According to SevenNet-0 (machine-learned potential), Sr3OS2 in P-3m1, trigonal has a Voigt–Reuss–Hill shear modulus of 28.71 GPa, an aggregate Young's modulus Y (VRH) of 74.56 GPa, an elastic tensor component C11 of 95.53 GPa, an elastic tensor component C12 of 51.17 GPa, an elastic tensor component C13 of 41.86 GPa and an elastic tensor component C33 of 94.66 GPa.